Computed values

| formula | functional | remark | log10 of an upper bound on the high-pressure rate constant in s⁻¹ at 200 °C | log10 of an upper bound on the high-pressure rate constant in s⁻¹ at 300 °C | log10 of an upper bound on the high-pressure rate constant in s⁻¹ at 400 °C |
|---|---|---|---|---|---|
| gas-phase reaction In(NH2)(NMe2)2 → In(NH2)(NMe2) + NMe2 | a collision-limit estimate on ωB97M(2)//PBE0-D3(BJ) | not checked against measurements | -7.7 | -3.0 | 0.3 |
| gas-phase reaction SnMe3(NMe2) → SnMe3 + NMe2 | a collision-limit estimate on ωB97M(2)//PBE0-D3(BJ) | not checked against measurements | -10.9 | -5.6 | -2.0 |